Simulation summary

| Crystal | Symmetry | Case | Theory | Remark | Result |
|---|---|---|---|---|---|
| antiparallel bilayer of H-WTe2 on GaS midway between AbbA BaB and AbbA CbC stacking | - | anion positions in capital letters, lowest plane first, strained to remove the lattice mismatch | HSE06-D3(BJ) on r2SCAN+rVV10 geometries | not checked against measurements | change in electrostatic potential from the bottom vacuum to the top vacuum -23.2 mV |
| ZnSe (zinc(II) selenide) | F-43m, cubic | Fe_Zn at the Se core of the 30° Shockley partial dislocation, Burgers vector 1/6⟨112⟩ on the (111) glide plane, line ∥ ⟨110⟩, lowest core energy found, defect spacing 16.0 Å along the line | HSE06 on r2SCAN geometries | the same calculation in r2SCAN missed its lab check in Si | defect–dislocation binding energy for q = 0, positive for attraction 0.14 eV; defect–dislocation binding energy for q = +1, positive for attraction 0.85 eV |
| Ga3AlP4 | P-43m | Fe on Al's site, an ordered alloy | DD-RSH-CAM | less sure for a partly filled d or f shell; this method missed its lab check | (0/-) CTL above the VBM 0.96 eV; (0/-) CTL below the CBM 1.41 eV |
| gaseous SiBr3NHC(CH3)3 | - | - | ωB97X-D3(BJ) | - | molecular dipole moment 3.03 D |
| OH-terminated α-cristobalite SiO2(101) with 4.9 single Si-OH groups per nm² | - | band of the O-H stretch of hydrogen-bonded OH bonded to Si (the 3rd highest in wavenumber of 3 such; one mode per cell) at the reacting site after the step O-H* + Si(nPr)(OMe)3 → O-Si(OMe)3* + C3H8, 1.6 nm² supercell | rev-vdW-DF2 | not checked against measurements; the product may have lower forms | infrared intensity per cell for polarization perpendicular to the surface 270 km/mol |
| InGaZnO4 (indium gallium zinc oxide) | P2/m, monoclinic | W substituting for In next to Li substituting for Zn, Ga and Zn ordered in rows, charge 0, spin 1, on the In site with 6 O at a mean 2.19 Å, about C1 symmetry, nucleus: Zn with 4 O at 1.96 to 2.03 Å, 3.55 Å from the atom with the most spin | PBEsol on HSE06 geometries | sensitive to the k-mesh; the isotropic part lacks core polarization | ⁶⁷Zn Fermi contact parameter a 4.81 MHz; b(⁶⁷Zn) (hyperfine convention A∥ = a + 2b) 0.20 MHz |
| AlN(0001) (initially 0.75 ML OH + 0.25 ML H2O filling the Al top sites) with 9.0 Br atoms per nm² in place of OH | - | surface unit cell of 1.00 nm² | r2SCAN+rVV10 | a rebuilt layer, which a real surface needn't reach; the polar slab has an unscreened field; the starting surface has a lower form | pre-modification mean Bader charge, lifted surface Al bonded to 2 added Br 2.52 e; post-modification mean Bader charge, lifted surface Al bonded to 2 added Br 2.49 e |
| interstitial Cu near the a-HfO2/a-InGaZn4O7 interface | - | located 1.7 Å inside the amorphous InGaZn4O7 layer from interface 2, coordinated by 4 O at charge +3 and by 3 O + 2 Zn at charge +1 | HSE | one site in one model; includes a wider rearrangement of the stack; the defect moves or rebonds away from this site; its depth differs with its charge | effective correlation energy U (negative for negative-U behavior), charge state +2 1.87 eV |
| F/Pd(111) with 30.5 F atoms nm⁻² adsorbed on the originally clean surface | - | removal of one surface atom as PdF2(g), surface unit cell of 0.79 nm² | r2SCAN+rVV10 | not checked against measurements; a rebuilt layer, which a real surface needn't reach; an upper bound; its electronic state is in doubt | minimum removal energy over the sites sampled, any ligands coming from the surface 3.74 eV |
| clean In0.5Ga0.5As(110) | - | etch step HBr(g) → Br (on 1 In) + H (on 1 As) (HBr splitting its H-Br bond, starting over In and As), 1.46 nm² supercell | r2SCAN+rVV10 | the alloy is an ordered stand-in | change in zero-point energy upon adsorption, before reaction 0.03 eV; ZPE(product) − ZPE(separated reactants) 0.06 eV |
| aqueous H2O2 oxidation, with NH3 participating, of the Ge–Si bond in a cluster mimicking SiGe (GeH(SiH3)2-SiH3) | - | cluster + 3 explicit waters, 1 mol dm⁻³ etchant as a preassociated complex, competing non-lowest path, multistep oxidation | ωB97M-V/SMD//B3LYP-D4 | this method missed its lab check; ωB97M-V's barriers for Ge and SiGe are far above those from measured etch rates | Gibbs energy of activation at 25 °C taken as the largest increase from the reactants or any preceding minimum 79.8 kJ mol⁻¹ |
| reaction cyclo[CH(Si)CHCHCHCH]* → (Cp)* + Si* on Mo/Si-terminated tetragonal MoSi2(110) | - | - | harmonic transition-state theory on optB88-vdW//rev-vdW-DF2 | the same calculation in rev-vdW-DF2 missed its lab check on barriers | log10 of the rate constant of the forward reaction in s⁻¹ at 200 °C 10.0; log10 of the rate constant of the forward reaction in s⁻¹ at 300 °C 10.6; log10 of the rate constant of the forward reaction in s⁻¹ at 400 °C 11.0; 300 °C reverse rate constant per site at unit coverages, log10(k/s⁻¹) 9.1 |